Calculated properties

1. tetragonal SiO2 [P41212], low-cristobalite structure, pulled along [110], all other stress components zero: r2SCAN (remark: the structure may change to another form before the highest stress; past the first instability in r2SCAN) separation of the silicon–oxygen neighbours most extended by the load at 37.5% applied tensile strain 1.686 Å, separation of the silicon–oxygen neighbours most extended by the load at 40% applied tensile strain 1.698 Å, separation of the silicon–oxygen neighbours most extended by the load at 42.5% applied tensile strain 1.710 Å, separation of the silicon–oxygen neighbours most extended by the load at 45% applied tensile strain 1.723 Å, separation of the silicon–oxygen neighbours most extended by the load at 47.5% applied tensile strain 1.738 Å, separation of the silicon–oxygen neighbours most extended by the load at 50% applied tensile strain 1.752 Å